rhombohedral MnCN2 (space group R-3m, No. 166); r2SCAN; E_f: -0.30 eV atom⁻¹
monoclinic Hf5O2S8 (space group C2/m, No. 12); r²SCAN+rVV10; E_f: -2.18 eV atom⁻¹
Nb3TeIBr3Cl3 (space group Cm); r²SCAN+rVV10; E_f: -1.19 eV atom⁻¹
rhombohedral CaPtO3 (space group R-3, No. 148); r2SCAN; E_f: -1.72 eV atom⁻¹
monoclinic K3Na3Sc2In4O12 (space group C2/m, No. 12); HSEsol; E_f: -2.12 eV atom⁻¹
hexagonal InTe (space group P63/mmc, No. 194); HSE06+D3; E_f: -0.37 eV atom⁻¹; vs measured: InTe (I4/mcm): formation enthalpy -17.2 kcal/mol (298 K)
rhombohedral CdGeTe3 (space group R3m, No. 160); r²SCAN+D4; E_f: -0.09 eV atom⁻¹
LaTa3O9 (space group Pmmm); r2SCAN; E_f: -3.31 eV atom⁻¹
trigonal InTa6S8 (space group P-3, No. 147); r2SCAN; E_f: -1.06 eV atom⁻¹
cubic RaTaO3 (space group Pm-3m, No. 221); r2SCAN; E_f: -3.03 eV atom⁻¹
triclinic Hg3V2O6 (space group P-1, No. 2); r2SCAN; E_f: -1.71 eV atom⁻¹
triclinic InO(NO3) (space group P-1, No. 2); r²SCAN+rVV10; E_f: -0.92 eV atom⁻¹